DFT results

1. HfTi$_{4}$Mn (C2/m): PBEsol energy of formation -0.09 eV/atom